DFT results

Within r2SCAN meta-GGA, ScRh₃Zn₂ in P-3m1 is found to have an average interband ε₂ between 800 and 2500 nm of 22. Zr₂TiGa in P4/mmm was studied in r2SCAN meta-GGA, where its average interband ε₂ between 800 and 2500 nm equals 40. Y₂Ag₂Sn in P4/mbm was studied in r2SCAN meta-GGA, where its average interband ε₂ between 800 and 2500 nm equals 32. NdAgPb in P63mc was studied in r2SCAN meta-GGA, where its average interband ε₂ between 800 and 2500 nm equals 18.